Compound	System	Functional	Remark	Result
clean Ru(0001) surface	reaction [C4H9S]* + Al(iBu)3 → iBu* + [C4H9S]Al(iBu)2 (Al(iBu)3 = triisobutylaluminium) at a full inhibitor layer of butanethiol (bound by BuSH → C4H9S* + ½ H2; 5.7 per nm²), less one molecule per cell,, 1.57 nm² cell	r²SCAN+rVV10	an inhibitor lifts off the surface, over an unknown barrier; an unconfirmed saddle	Bader partial charge on the reacting Ru atom in the transition-state structure 0.09 e; Bader partial charge on the reacting S atom in the transition-state structure -0.79 e; Bader partial charge on the reacting Al atom in the transition-state structure 2.29 e; Bader partial charge on the reacting C atom in the transition-state structure -0.49 e
aminated m-HfO2(001) slab carrying bridge-bonded NH2 (3.8 nm⁻²) and bridge-bonded OH (3.8 nm⁻²)	reaction C4H9S* → C4H8 + S* + H* at a full inhibitor layer of butanethiol (bound by BuSH + NH2* → C4H9S* + NH3; 3.8 per nm²), 1.06 nm² cell	rev-vdW-DF2//r²SCAN+rVV10	r2SCAN+rVV10 missed its lab check on layers' densities and losses; a higher saddle may lie on the way; other bonds change too; the slab has a lower form	ΔE‡ 2.85 eV
clean W(110) surface	reaction Hf(MeCp)2Me(OMe) → Hf(MeCp)2(OMe)* + Me* (Hf(MeCp)2Me(OMe) = methoxo(methyl)bis(methylcyclopentadienyl)hafnium) at a full inhibitor layer of aniline (bound by aniline → C6H6N* + ½ H2; 2.7 per nm²), 1.48 nm² cell, gas at 10 Pa	transition-state theory on rev-vdW-DF2//r²SCAN+rVV10	not checked against measurements; a product has no bond to the surface, and might desorb; from a constrained structure, not a true saddle; its electronic state is in doubt; the product can fall back, so it assumes a further step that takes 1 s; with estimated vibrations	log10 of the net rate per site in s⁻¹ at 150 °C, ignoring competing reactions -41.8; log10 of the net rate per site in s⁻¹ at 250 °C, ignoring competing reactions -37.1; log10 of the net rate per site in s⁻¹ at 350 °C, ignoring competing reactions -33.9
bare TiN(100)	reaction SiMe2(C2H4CF3)(NMe2) → C7H15F3NSi* + H* (by C-H scission, with the H going to the surface's N; SiMe2(C2H4CF3)(NMe2) = (dimethylamino)dimethyl(3,3,3-trifluoropropyl)silane), 1.16 nm² cell	r²SCAN+rVV10	this method missed its lab check on barriers; crowded by its periodic images	Ea from the adsorbed state 1.05 eV; saddle-point energy relative to the isolated reactants -0.36 eV
clean Mo(110) surface	reaction MoCl5 → MoCl4* + Cl* at a full inhibitor layer of butyltrihydroxysilane (bound by Si(nBu)(OH)3 → SiC4H11O3* + ½ H2; 5.2 per nm²), less one molecule per cell,, 1.54 nm² cell, gas at 10 Pa	transition-state theory on r²SCAN+rVV10	not checked against measurements; each molecule is taken to wait as the bound ion; from a constrained structure, not a true saddle; the adsorbed precursor is ionized, so this holds only at about one per cell; the reference layer relaxed to a lower form; the top is only an upper limit; the top may be a constrained point on the way into the layer; with estimated vibrations	activation energy for reaction out of the adsorbed state from the Arrhenius equation at 400 °C 1.18 eV; log10 of the prefactor of the reaction from the adsorbed state in s⁻¹ at 400 °C 12.0; log10 of the rate constant from the adsorbed state in s⁻¹ at 400 °C 3.1; log10(r_fwd / s⁻¹) per site at 400 °C, reverse reaction neglected 3.1
(101) surface of α-cristobalite SiO2 at a coverage of 4.9 NH2 nm⁻²	reaction N-H* + HfCp(NMe2)3 → N-Hf(C5H5)(NMe2)2* + HNMe2 (HfCp(NMe2)3 = (cyclopentadienyl)tris(dimethylamido)hafnium), 1.63 nm² cell, gas at 10 Pa	transition-state theory on rev-vdW-DF2//r²SCAN+rVV10	this method missed its lab check on sticking probabilities; the slab has a lower form; the surface is metastable, as it has a lower form	log10 of the net rate per site in s⁻¹ at 150 °C, ignoring competing reactions -2.1; log10 of the net rate per site in s⁻¹ at 250 °C, ignoring competing reactions -2.5; log10 of the net rate per site in s⁻¹ at 350 °C, ignoring competing reactions -2.8; log10 of the net rate per site in s⁻¹ at 450 °C, ignoring competing reactions -2.9
(0001) facet of hexagonal La2O3 bearing 10.0 hydroxyl (OH) groups per square nanometer	reaction MoO2Cl2 → MoO2Cl* + Cl* at a full inhibitor layer of butanethiol (bound by BuSH + OH* → C4H9S* + H2O; 5.8 per nm²), less one molecule per cell,, 1.20 nm² cell, gas at 10 Pa	transition-state theory on optB88-vdW//r²SCAN+rVV10	not checked against measurements; from a constrained structure, not a true saddle; the slab has a lower form; the surface has many forms, and lower ones may exist; the top may be a constrained point on the way into the layer; the top of the way in, as none of the reaction's own was located; with estimated vibrations	log10 of the rate constant from the adsorbed state in s⁻¹ at 400 °C 10.3
clean Co(0001) surface	reaction C4H7O* + H2 → butanal + H* at a full inhibitor layer of butanal (bound by butanal → C4H7O* + ½ H2; 6.1 per nm²), 1.47 nm² cell	r²SCAN+rVV10	this method missed its lab check on layers' densities and losses; the reference surface relaxed to a lower form; the surface rearranged as it relaxed	ΔE_rxn (separated reactants → separated products) 0.49 eV; ΔE_rxn (separated reactants → separated products, surface annealed) 0.29 eV
clean Cu(111) surface	reaction HfCp2Me2 → Hf(C5H5)2Me* + Me* (HfCp2Me2 = bis(cyclopentadienyl)dimethylhafnium) at a full inhibitor layer of acetic acid (bound by AcOH → C2H3O2* + ½ H2; 6.7 per nm²), less one molecule per cell,, 1.48 nm² cell, gas at 10 Pa	transition-state theory on rev-vdW-DF2//r²SCAN+rVV10	not checked against measurements; an unconfirmed saddle; the inhibitors move aside, over an unknown barrier; the product can fall back, so it assumes a further step that takes 1 s; with estimated vibrations	log10 of the net rate per site in s⁻¹ at 150 °C, ignoring competing reactions -24.4; log10 of the net rate per site in s⁻¹ at 250 °C, ignoring competing reactions -22.5; log10 of the net rate per site in s⁻¹ at 350 °C, ignoring competing reactions -21.1
wz-CoO(0001) with 5.7 bridging OH nm⁻², as a model of the native oxide on cobalt	reaction MoCl5 → MoCl4* + Cl* at a full inhibitor layer of butylphosphonic acid (bound by BuPO3H2 → PC4H10O3* + H*; 2.8 per nm²), less one molecule per cell,, 1.40 nm² cell, gas at 10 Pa	transition-state theory on HSE06-D3(BJ)//r²SCAN+rVV10	not checked against measurements; a surface atom is drawn up, over an unknown barrier; from a constrained structure, not a true saddle; in the adsorbed product the ligand only bridges to the surface; its electronic state is in doubt; the product can fall back, so it assumes a further step that takes 1 s; with estimated vibrations	log10 of the net rate per site in s⁻¹ at 250 °C, ignoring competing reactions 4.1; log10 of the net rate per site in s⁻¹ at 400 °C, ignoring competing reactions 4.1; log10 of the net rate per site in s⁻¹ at 550 °C, ignoring competing reactions 3.8
dimerized Ge(100)-(2×1) surface saturated with one H atom per dimer atom	reaction HfCl4 → HfCl3* + Cl*, 1.28 nm² cell	HSE06-D3(BJ)//r²SCAN+rVV10	not checked against measurements	reaction energy to the adsorbed products, relative to the separated reactants 0.41 eV
uncovered cubic TaN(100) in a distorted form	reaction [C2H5O]* + Hf(NMe2)4 → NMe2* + [C2H5O]Hf(NMe2)3 (Hf(NMe2)4 = tetrakis(dimethylamido)hafnium) at a full inhibitor layer of ethanol (bound by EtOH → C2H5O* + ½ H2; 7.8 per nm²), less one molecule per cell,, 1.54 nm² cell	r²SCAN+rVV10	not checked against measurements; a structure isn't fully relaxed; from a constrained structure, not a true saddle; its electronic state is in doubt; the ideal slab's distortion is peculiar to this cell	Ea from the adsorbed state 4.76 eV